DFT results

At the DFT-r2SCAN level, a neutral vacancy on the germanium sublattice (V(Ge)) in Cu2GeTe3 in Fdd2, No. 43 (supercell of 24 atoms) shows an electronic DOS in a window of about ±0.4 eV centered on the Fermi energy of 0.461 states/eV per atom.

According to DFT-PBEsol, a neutral carbon interstitial (C(i)) in Hf3GaN2 in P63/mmc, No. 194 (supercell of 48 atoms) has an electronic DOS in a window of about ±0.4 eV centered on the Fermi energy of 0.366 states/eV per atom.

According to DFT-HSE06, the (11-20) face of B4P3As in P3m1, No. 156 (t_film = 6.5 Å) has a theoretical E_g (direct) of 2.226 eV.

At the DFT-HSE06 level, the (010) face of Zn3STe2 in Imm2, No. 44 (t_film = 12.4 Å) shows a valence band maximum below the vacuum level of 5.7 eV.

At the DFT-HSE06 level, Pt2Cu in Cmcm, No. 63 (remark: doubtful: it includes the strain energy of another functional's geometry) shows an E_f of -0.2 eV atom⁻¹.

According to DFT-HSE06, bismuth substituting for magnesium (Bi(Mg)) in Mg2Sc3MnS8 in R-3m, No. 166 (1/4 substitution) (remark: doubtful: it includes the strain energy of another functional's geometry) has a substitution energy of 2.3 eV.

At the DFT-PBEsol level, Sc4Rh3Cu in P4/mmm, No. 123 shows an electronic DOS in a window of about ±0.2 eV centered on the Fermi energy of 0.418 states/eV per atom, a G_H of 57.36 GPa, an E_VRH of 150.6 GPa, a single-crystal elastic constant C11 of 221.5 GPa, a single-crystal elastic constant C12 of 88.14 GPa and a single-crystal elastic constant C13 of 97.37 GPa.

At the DFT-r2SCAN level, NaSr2Ta3O9 in P-3m1, No. 164 shows a length of lattice vector a of 5.662 Å and a length of lattice vector c of 6.933 Å.

At the DFT-HSE06 level, Sr3Al2SnO9 in P-3m1, No. 164 shows a K_0 of 164 GPa.

At the DFT-r2SCAN level, Pb substituting for Sn in SrSnO3 in Cmcm (1 in 6) shows a theoretical maximum bandgap in the neighbourhood of the Fermi energy of 2.511 eV and a theoretical E_gap (HOMO-LUMO) of 2.511 eV. When undoped SrSnO3 (perovskite, Pnma) is measured, the optical gap is 4.06 eV.

According to DFT-PBEsol, MgBeZn2Te4 in P3m1, No. 156 has a volume per atom of 28 Å3/atom.

According to HSE03, tantalum substituting for niobium (Ta(Nb)) in eta-Nb3Cr3C (1/12 substitution) (remark: doubtful: the average over energy may be far from the value at the Fermi level itself, and can even change the other way) has an electronic DOS in a window of about ±0.4 eV centered on the Fermi energy of 0.425 states/eV per atom.